Calculated properties

We ran r2SCAN on La4Sn5Si2 (P2/m) and found that its free-carrier plasma energy without interband screening is 3.08 eV, its lowest principal unscreened plasma frequency is 2.28 eV, its position of the lowest plasmon resonance is 13.01 eV, its plasmonic FOM (−Re ε/Im ε) at 633 nm is 0.14, its solar absorptivity of the opaque material is 41 % and its light transmittance τv of a 10 nm layer is 26 %.
When Rb₆VCl₈ (Fm-3m, No. 225) is calculated with r2SCAN+U+rVV10, the calculated bandgap is 2.74 eV.
When BaCa₂GeBr₈ (P2/m, No. 10) is calculated with r2SCAN+rVV10, the m*h (21° off [10−1]) is 0.69 m₀, the hole effective mass at 22° from the normal to the bc plane is 2.5 m₀ and the hole effective mass along the b axis is 3.4 m₀.
We ran r2SCAN+rVV10 on NaAg₂SbS₄ (I-42m, No. 121) and found that its S 3p-band center vs. VBM (occupied states) is -2.76 eV.
We ran r2SCAN on AgRhSe₄ (P2/m, No. 10) and found that its ratio of absorption cross-section to particle volume for a small sphere suspended in water at wavelengths of 400 to 700 nm is 15 μm²/μm³ and its ratio of absorption cross-section to particle volume for a small sphere suspended in water at wavelengths of 700 to 1350 nm is 3.1 μm²/μm³.
We ran r2SCAN on HfZrCu3 (Cmcm) and found that its D(EF) is 0.65 per eV per atom.
When NaCo(CO₃)₂ (R-3, No. 148) is calculated with r2SCAN+U, the electron effective mass m* is 11.00 m₀.
When the 121Sb Mössbauer spectrum of Au5Sb (C2/m) is calculated with r2SCAN, the chemical isomer shift of antimony with respect to InSb is -3.94 mm/s, the quadrupolar coupling constant at the Sb nucleus is -2.13 mm/s, the principal component of the electric field gradient at the antimony site is 4.86 ×10²¹ V/m² and the EFG asymmetry parameter η at the Sb site is 0.22.
When Sn₃Ge (P-4m2, No. 115) is calculated with r2SCAN, the CIELAB lightness L* is 71, the a* value is 1, the CIELAB b* is -5 and the chroma in the CIE L*a*b* colour space is 5.
We ran r2SCAN on SrMg₂RhGa (P4/mmm, No. 123) and found that its D(EF) is 0.46 per eV per atom.
When CaNiSi2O6 (C2/c) is calculated with r2SCAN+U, the m* of holes at 4° from the c-axis is 4.6 m₀, the hole effective mass along the b axis is 5.3 m₀ and the hole effective mass at 4° from the normal to the bc plane is 12 m₀.
When Co₃TeO₈ (R-3m, No. 166) is calculated with r2SCAN+U, the total magnetic moment per atom is 0.08 Bohr magnetons per atom.